[LDA on r²SCAN+rVV10 geometries] antipolar Pbca HfO2 (001) slab in vacuum (6 cation layers), 10.0 × 5.2 × 5.0 Å cell setting, bare surfaces, 2 Hf replaced by Gd in the 2nd cation layer and 1 O removed from the slab per 52 Å² cell (remark: not checked against measurements; includes a move of the O vacancy to the surface): dopant solution energy (bixbyite Gd2O3 consumed, monoclinic HfO2 formed) = -0.072 eV per Gd, Δ(E_vac,near − E_vac,far) on doping (faces near to and far from the dopants) = 0.02 eV